SnRhMg [F-43m, #216] was studied in DFT-r2SCAN, where its CIELAB lightness L* equals 81, its color coordinate a* equals 1, its CIELAB b* equals 6 and its C* value in CIELAB color space equals 6. RhPd5In6 [Cmmm] was studied in DFT-r2SCAN, where its CIELAB lightness L* equals 68, its color coordinate a* equals 5, its CIELAB b* equals -4 and its C* value in CIELAB color space equals 6. Al2ZnPt3Zr3 [Amm2, #38] was studied in DFT-r2SCAN, where its CIELAB lightness L* equals 80, its color coordinate a* equals 0.00, its CIELAB b* equals 6 and its C* value in CIELAB color space equals 6. Ba2SrPt7B2 [R-3m] was studied in DFT-r2SCAN, where its CIELAB lightness L* equals 76, its color coordinate a* equals 3, its CIELAB b* equals 4 and its C* value in CIELAB color space equals 5. SrNi4Sn2 [I4/mcm] was studied in DFT-r2SCAN, where its CIELAB lightness L* equals 69, its color coordinate a* equals 2, its CIELAB b* equals 3 and its C* value in CIELAB color space equals 4. Al3PtY3Si2 [P-62m, #189] was studied in DFT-r2SCAN, where its CIELAB lightness L* equals 76, its color coordinate a* equals -1, its CIELAB b* equals 0.00 and its C* value in CIELAB color space equals 1. Within DFT-r2SCAN, Pt2Rh3La [P6/mmm, #191] is found to have a CIELAB lightness L* of 83, a color coordinate a* of 2, a CIELAB b* of 3 and a C* value in CIELAB color space of 4. PtNdGe2 [Immm, #71] was studied in DFT-r2SCAN, where its CIELAB lightness L* equals 75, its color coordinate a* equals -1, its CIELAB b* equals 0.00 and its C* value in CIELAB color space equals 1. Within DFT-r2SCAN, ZrPt6In [P4/mmm] is found to have a CIELAB lightness L* of 81, a color coordinate a* of 3, a CIELAB b* of -4 and a C* value in CIELAB color space of 5. Pb3Sr [Pm-3m, #221] was studied in DFT-r2SCAN, where its CIELAB lightness L* equals 92, its color coordinate a* equals 1, its CIELAB b* equals 1 and its C* value in CIELAB color space equals 1. Zn15Rh2Sc2 [R-3m, #166] was studied in DFT-r2SCAN, where its CIELAB lightness L* equals 81, its color coordinate a* equals 3, its CIELAB b* equals 6 and its C* value in CIELAB color space equals 7. Mg3AmP3 [P6_3/mmc, #194] was studied in DFT-r2SCAN, where its CIELAB lightness L* equals 54, its color coordinate a* equals 4, its CIELAB b* equals -8 and its C* value in CIELAB color space equals 9.